LC-ωPBE-D3(BJ)/SMD//B3LYP-D4 predicts that the aqueous reaction HF + Si(OH)3(OSc(OH)2(H2O)) → Si(OH)4 + ScF(OH)2(H2O) (undissociated molecules at 1 mol/L in pure water, no explicit solvent) (remark: checked against only a few measurements; the continuum hydrates HF too weakly) has a G(products) − G(reactants) at 25 °C of -49.5 kJ/mol.
r²SCAN ΔSCF on r²SCAN+rVV10 geometries gives a Mo atom (bonded to 6 F, and to 2 O of the surface) of intact adsorbed MoF6 on hydroxylated monoclinic HfO2(-111), with 2.3 terminal OH, 2.3 bridging OH and 2.3 H2O per nm² (coverage 0.76 per nm²) (remark: not checked against measurements; a bond of the surface opens; less sure for a transition metal in a compound) a ΔBE_initial(Mo 3d5/2) vs. Mo bonded to 6 F in MoF6(g) of -1.55 eV.